Simulation summary

Q: What does DFT-r2SCAN give for YPaPt4 [P4/mmm]?
A: The formation energy is -1.2 eV per atom.